Computed values

Formula & Symmetry & Case & Theory & Remark & Volume [Å³ per atom] \\
\hline
KSbCl$_4$ & C2/m & - & PBEsol+D3 & doubtful: it relaxed to a cell whose proportions differ from the given one's by over 8% & 27 \\
Li$_2$TlAsI$_6$ & R-3 & - & PBE0 & - & 38 \\
AlBiO$_3$ & C2/m & - & PET-OMat-S+D3(BJ) (machine-learned potential) & - & 12 \\
Li$_3$MgPt$_4$Zn$_4$ & Cm & - & r2SCAN+SOC & - & 14 \\
CsCN$_5$O$_2$ & Cc & - & SevenNet-0 (machine-learned potential) & - & 19 \\
FeNiPt$_6$ & I4/mmm & - & PBEsol & - & 14 \\
Cs2U2O7 & C2/m & +2.25% biaxial strain in the (001) plane & PET-OMat-S (machine-learned potential) & - & 21 \\
CaMgTi4O10 & Amm2 & - & r2SCAN+D3(BJ) & - & 14 \\